DFT results

r2SCAN, for the best-conducting or the mean polarisation predicts that Pd3Po2 (space group R32) has an energy of the lowest plasmon for the best-conducting or the mean polarisation of 13.07 eV.